First-principles data

compound	space group	system	method	remark	formation energy [eV/atom]
MnFe	C2/m	-	r²SCAN	doubtful: a missing or small moment may come from starting with too little spin, or none	0.54
K2AlGaSe4	C2	C2 order with 33% unlike pairs	HSE06	-	-1.18
Ti$_{2}$Fe$_{2}$RhCuAl$_{2}$	P$\bar{4}$m2	-	PBEsol	-	-0.56
C$_{12}$H$_{10}$Br$_{2}$CdN$_{2}$O$_{4}$	P$\bar{1}$	-	rVV10	-	-0.45
Lu2OIBr	C2/m	-	r2SCAN+D3(BJ)	-	-2.40
Y$_{2}$BiTe	Fd$\bar{3}$m	-	PBEsol	-	-1.19
Ti$_{4}$MoRh$_{3}$	P4/mmm	-	r2SCAN-L	-	-0.63
Ba$_{2}$AlSiP	P2$_{1}$/m	-	rSCAN	doubtful: it includes the strain energy of another functional's geometry	-0.75
HfLi$_{4}$Zn	F$\bar{4}$3m	-	HSE06	doubtful: it includes the strain energy of another functional's geometry	0.26
Na$_{3}$ScF$_{6}$	Fm$\bar{3}$m	-	LDA	-	-3.31
Zn$_{4}$GeSTe$_{4}$	I4mm	-	PBEsol	-	-0.19
Li$_{4}$H$_{16}$As$_{3}$PC$_{4}$O$_{12}$	P1	-	r2SCAN+D3(BJ)	doubtful: the cell isn't fully relaxed	-1.10
AgAuBi$_{8}$	C222	-	rVV10	doubtful: it includes the strain energy of another functional's geometry	0.07
Ti$_{4}$InGeN$_{2}$	P$\bar{6}$m2	-	r2SCAN+rVV10	doubtful: it includes the strain energy of another functional's geometry	-1.31
Au$_{3}$Cu$_{3}$Sn$_{2}$	Pmmm	-	PET-OMat-S (machine-learned potential)	-	-0.02
TiNbCo$_{2}$Cu	Ama2	-	GAM	-	0.11
ordered La$_{2}$Y$_{2}$Sn$_{0.5}$Ge$_{1.5}$S	Amm2	-	PBEsol	-	-1.00
IrPO$_{2}$F$_{6}$	Cmmm	-	LDA	doubtful: it includes the strain energy of another functional's geometry	-1.62
CoNi2Sb8	P-1	-	MACE-MPA-0 (machine-learned potential)	-	-0.05
CuAl$_{2}$PSe$_{2}$	I$\bar{4}$m2	-	PBEsol	-	-0.59
FeV$_{2}$S$_{6}$	C2/m	-	rev-vdW-DF2	-	-0.87
MgWMn2B4	Pmmm	-	OFR2	-	-0.26
BaSrCaPbSe$_{4}$	P$\bar{1}$	P$\bar{1}$ atomic arrangement	PET-MAD-S 1.6+D3(BJ) (machine-learned potential)	-	-1.96
Lu2Rh5B4	Fmmm	-	PBEsol	-	-0.72